{"compound": "the gas-phase dissociative ionization e⁻ + SiCl3(hmds) → SiCl2(hmds)⁺ (rearranged) + Cl + 2 e⁻", "system": "hmds: bis(trimethylsilyl)amido", "method": "ωB97M-V//ωB97X-D3(BJ)", "remark": "not checked against measurements", "thermochemical reaction threshold ΔE(0 K) [eV]": 10.16}